1. Sc3AuIn2 in P4/mmm: RPA@r2SCAN ΔEf -0.6 eV per atom
2. CuInGe2O6 in R3: DFT-LDA (remark: doubtful: it includes the strain energy of another functional's geometry) ΔEf -1.7 eV per atom